Computed values

Q: What does r2SCAN+SOC give for Mn2RhN in R-3m?
A: The anisotropy constant K is 2.15 MJ/m³ and the MAE is 0.31 meV per magnetic atom.

Task: estimate the r²SCAN result for calcium platinum phosphide (CaPt5P2) in Immm, no. 71.
Answer: Ca 3d contribution to N(EF) in states per eV per Ca atom 0.20, Pt 5d contribution to N(EF) in states per eV per Pt atom 0.55 and P 3p contribution to N(EF) in states per eV per P atom 0.45

Q: What does r2SCAN+rVV10 give for C11H11N3O in P21, no. 4?
A: The me* is 14.00 mₑ.

Q: What does r²SCAN give for lanthanum copper gallium germanide (La2Cu4GaGe3) in P-4m2, no. 115?
A: The real part of the dielectric constant at a wavelength of 633 nm is 1.5 and the imaginary permittivity ε″ at 633 nm is 16.

Q: What does HSE06 give for lithium silver chloride (LiAgCl2) in I-42d, no. 122?
A: The calculated electronic band gap is 4.11 eV.

Task: estimate the r²SCAN result for VCo3Ni12 intermetallic in P4/mmm, no. 123.
Answer: maximum sphere-projected spin moment 2.13 μB

Q: What does r²SCAN give for TiPd12Cu3 intermetallic in P4/mmm, no. 123?
A: The D(EF) is 0.96 per eV per atom.

Task: estimate the r²SCAN result for Na4PaO5 in I4/m.
Answer: ħω_p 1.08 eV, square root of the mean-square Fermi velocity 1.01 ×10⁵ m/s, product of resistivity and mean free path 47.7 ×10⁻¹⁶ Ω m² and transport spin polarisation -100 %